DFT results

- Sr2Ir3Zn2 (C2/m): DFT (r2SCAN) states at Fermi level with spin-orbit coupling 0.36 per eV per atom
- La2AuGa4Al3 (P-4m2): DFT (r2SCAN) states at Fermi level with spin-orbit coupling 0.22 per eV per atom
- Hf4NiZn (P4/mcc): DFT (r2SCAN) states at Fermi level with spin-orbit coupling 1.18 per eV per atom, cohesive energy with spin-orbit coupling 5.25 eV/atom
- Sc2MgAu6 (C2/m): DFT (r2SCAN) states at Fermi level with spin-orbit coupling 0.45 per eV per atom
- Mg2Pd6Te (P-62m): DFT (r2SCAN) states at Fermi level with spin-orbit coupling 0.28 per eV per atom
- Sr2PaH8 (Immm): DFT (r2SCAN) states at Fermi level with spin-orbit coupling 0.13 per eV per atom
- Fe5Pt4 (I4/mmm): DFT (r2SCAN) states at Fermi level with spin-orbit coupling 0.44 per eV per atom, cohesive energy with spin-orbit coupling 5.07 eV/atom
- Na3CaPu2S6 (C2/m): DFT (r2SCAN) states at Fermi level with spin-orbit coupling 0.53 per eV per atom
- AgZnTe2 (I-42d): r2SCAN+rVV10 states at Fermi level with spin-orbit coupling 0.61 per eV per atom
- Mg4SnBi (C2/m): DFT (r2SCAN) states at Fermi level with spin-orbit coupling 0.37 per eV per atom
- Ba2Pd4GeSb3 (P-4m2): DFT (r2SCAN) states at Fermi level with spin-orbit coupling 0.52 per eV per atom
- Ni3Cr2Sb(PO4)6 (R3): r2SCAN+U states at Fermi level with spin-orbit coupling 0.20 per eV per atom
- Ir2PtGe4 (C2/m): DFT (r2SCAN) states at Fermi level with spin-orbit coupling 0.25 per eV per atom
- Hf2InB (P6_3/mmc): DFT (r2SCAN) states at Fermi level with spin-orbit coupling 0.48 per eV per atom
- Mg4AuSn2 (Cmmm): DFT (r2SCAN) states at Fermi level with spin-orbit coupling 0.36 per eV per atom
- Hf3Zr3GeSb2 (P-62m): DFT (r2SCAN) states at Fermi level with spin-orbit coupling 0.34 per eV per atom